Calculated properties

CuPt-ordered Ga₀.₅Al₀.₅As; GFN1-xTB (tight binding); V/N 22.8 Å^3/atom
VCo2PtSi2 in P21/m; SCAN; average DOS within approximately ±0.4 eV of the Fermi level 0.723 states/eV per atom